Crystal, Symmetry, Theory, Result
Mg8Ga, I4/mmm, MACE-MPA-0 (machine-learned potential), shear modulus (Hill average) 15.09 GPa; Young's modulus (Hill average) 39.80 GPa; elastic constant C11 59.83 GPa; elastic constant C12 20.06 GPa; elastic constant C13 30.26 GPa; elastic constant C33 48.76 GPa
BaSrAl4, F-43m, r²SCAN, lattice constant a 8.391 Å